When Hf₂TeSe [Pc] is calculated with LDA, the mixing enthalpy with respect to I41md HfSe and I41md HfTe is 60.85 meV atom⁻¹.